Calculated properties

When the Al-Ti pair (AlHf–TiHf) in ordered Hf₀.₅Zr₀.₅O₂ in Pc (ordered alloy, ground-state structure in each charge state) is calculated with DD-r2SCAN (remark: not checked against measurements), the charge-state -1 relaxation volume, Fermi level pinned to the valence band edge is -5.1 Å³, the charge-state -1 relaxation volume, Fermi level pinned to the conduction band edge is -7.2 Å³, the dE_f/dε_∥ ((001) biaxial strain, tension positive, charge state -1, EF = E_VBM) is 60 meV/% and the strain derivative of the defect formation energy under uniaxial tension along [100], charge state -1, Fermi level at the VBM is -26 meV/%. When interstitial As (Asᵢ) in sinoite (disilicon dinitride oxide) (most stable configuration on the diffusion path) is calculated with DFT (r2SCAN) (remark: a rival form or path lies close; not checked against measurements), the charge-state +1 relaxation volume, Fermi level pinned to the valence band edge is 7.7 Å³ and the charge-state +1 relaxation volume, Fermi level pinned to the conduction band edge is 18.4 Å³. We ran DFT (r2SCAN) on the Re-vacancy pair (ReAu–VAu) in gold (Au) in Fm3̄m (most stable configuration on the diffusion path) (remark: the same calculation in PBEsol missed its lab check) and found that its relaxation volume is -9.4 Å³. When the Fe-S pair (FeGa–SO) in monoclinic gallium(III) oxide (minimum-energy configuration at every charge state) is calculated with hybrid DFT (HSE06) (remark: not checked against measurements), the charge-state -1 relaxation volume, Fermi level pinned to the valence band edge is 15.3 Å³ and the charge-state -1 relaxation volume, Fermi level pinned to the conduction band edge is 7.9 Å³. When C on O's site next to C on O's site in alpha-quartz SiO2 in P3221 (in its lowest form at each charge) is calculated with hybrid DFT (HSE06) (remark: depends on the cell's size; not checked against measurements), the V_rel (q = 0) is -22.2 Å³, the slope of the defect formation energy versus biaxial strain in the (001) plane (tensile positive) for charge state 0 is 104 meV/%, the minimum ∂E_form/∂ε over orientations, uniaxial tension along [100] with lateral relaxation, charge state 0 is -19 meV/% and the maximum ∂E_form/∂ε over orientations, uniaxial tension along [100] with lateral relaxation, charge state 0 is 106 meV/%. We ran hybrid DFT (HSE06) on the Ca-W pair (CaHf–WHf) in monoclinic hafnia in P2₁/c (minimum-energy configuration at every charge state) (remark: not checked against measurements) and found that its charge-state -2 relaxation volume, Fermi level pinned to the valence band edge is 6.0 Å³ and its charge-state -2 relaxation volume, Fermi level pinned to the conduction band edge is 5.9 Å³. We ran DFT (r2SCAN) on P bound to the Si vacancy in trinickel silicide (Ni₃Si) in Pm3̄m (nearest neighbors of P: 12 Ni) (remark: rough, from a coarse k-mesh) and found that its relaxation volume is -0.4 Å³. When the N-vacancy pair (Nᵢ–V(Al)) in Al₃Lu in Pm3̄m is calculated with DFT (r2SCAN), the relaxation volume in a 216-site supercell is 6.5 Å³, the nearest defect atom–Al distance is 1.92 Å, the N–vacancy-centre distance is 2.27 Å and the Bader charge on the N point-defect atom is -2.46 e. We ran DFT (r2SCAN) on the Be-H pair (Be(C)–Hᵢ) in cubic diamond (carbon) (minimum-energy configuration at every charge state) and found that its charge-state -1 relaxation volume, Fermi level pinned to the valence band edge is 5.9 Å³, its charge-state -1 relaxation volume, Fermi level pinned to the conduction band edge is 5.1 Å³, its lowest (most negative or least positive) strain derivative of the formation energy among defect orientations, (001) biaxial tension, charge state -1, Fermi level at the valence band maximum is -319 meV/%, its max. slope of formation energy vs. (001) biaxial tensile strain across orientational variants of the defect, q = -1, EF = VBM is -257 meV/%, its strain derivative of the defect formation energy for uniaxial stress along [110] (tensile strain positive), charge state -1, EF at the VBM, minimum over defect orientations is -172 meV/% and its maximum strain derivative of the defect formation energy over orientations, uniaxial tension along [110], charge state -1, Fermi level at the VBM is -95 meV/%. We ran DFT (r2SCAN) on Al on Ge's site next to a vacancy of O in rutile GeO2 in P42/mnm (in its lowest form at each charge) (remark: not checked against measurements) and found that its charge-state -1 relaxation volume, Fermi level pinned to the valence band edge is 2.0 Å³, its charge-state -1 relaxation volume, Fermi level pinned to the conduction band edge is -6.3 Å³, its dE_f/dε_∥ ((001) biaxial strain, tension positive, charge state -1, EF = E_VBM) is -131 meV/% and its strain derivative of the defect formation energy under uniaxial tension along [100], charge state -1, Fermi level at the VBM is -35 meV/%. When Mo at the Zr position (MoZr) in monoclinic zirconium dioxide in P2₁/c (minimum-energy configuration at every charge state) is calculated with hybrid DFT (HSE06) (remark: not checked against measurements), the V_rel (q = 0) is -3.7 Å³. When the C-Hf pair (CSi–HfSi) in beta-silicon nitride (minimum-energy configuration at every charge state) is calculated with DFT (r2SCAN) (remark: not checked against measurements), the V_rel (q = 0) is 5.0 Å³, the slope of the defect formation energy versus biaxial strain in the (001) plane (tensile positive) for charge state 0 is -254 meV/%, the minimum ∂E_form/∂ε over orientations, uniaxial tension along [100] with lateral relaxation, charge state 0 is -240 meV/% and the maximum ∂E_form/∂ε over orientations, uniaxial tension along [100] with lateral relaxation, charge state 0 is 36 meV/%.